DFT results

compound  space group  case  functional  remark  mean electron effective mass [electron masses]
ordered Al2CS0.5Se0.5  I-4  -  r2SCAN  -  0.32
Cs2RbTl3I6  C2/m  -  vdW-DF-C09  -  0.42
Ca4Sn2S3O5  Pm  biaxially strained by +0.5% in the (001) plane  r2SCAN  -  0.35
ordered K2LiAl0.5Ga0.5P2  I222  under 6 GPa  HSE06  doubtful  0.77
Yb2FeH6  Fm-3m  -  r2SCAN  -  1.06
CsAlAsH  P3m1  biaxially strained by +1.6% in the (0001) plane  TM  -  0.20
ordered Al0.5Ga0.5SbO4  Cm  -  r2SCAN  -  0.31
Sr2Zr3O8  C2/m  under 8 GPa  r2SCAN+D3(BJ)-ATM  -  1.22